Simulation summary

C15H12N4OS (space group P-1) / DFT-HSE06 / calculated minimum direct band gap 3.58 eV / calculated Eg (with SOC) 3.56 eV